{"compound": "CO2", "space_group": "Pna21", "method": "r2SCAN", "ΔH_f [eV atom⁻¹]": -0.97}